Simulation summary

| compound | symmetry | method | electronic DOS g(EF) [states/eV per atom] | average Fermi velocity [10⁵ m/s] | Voigt–Reuss–Hill shear modulus [GPa] | VRH Young's modulus [GPa] | second-order elastic constant C11 [GPa] | second-order elastic constant C12 [GPa] | experimental value |
|---|---|---|---|---|---|---|---|---|---|
| lead | Fm-3m, no. 225 | PBE | 0.526 | 13.57 | 11.62 | 31.74 | 48.27 | 35.12 | shear modulus = 5.4 GPa, Young's modulus = 16 GPa, C11 = 49.66 GPa (fcc, single crystal, 296 K), C12 = 39 GPa (single crystal, 300 K) |